First-principles data

| Compound | Case | Theory | Remark | Mean Cl-Al ICOHP (added Cl bonded to 2 Al) [eV] | Mean Cl-Al bond order ICOBI (added Cl bonded to 2 Al) |
|---|---|---|---|---|---|
| hydroxylated α-Al2O3(1-102), with 4.1 terminal OH and 4.1 bridging OH per nm², after replacing 8.2 OH per nm² by Cl | lateral cell area of 1.22 nm² | r²SCAN+rVV10 | a rebuilt layer, which a real surface needn't reach; from a provisional projection; the starting surface has a lower form | -4.51 | 0.51 |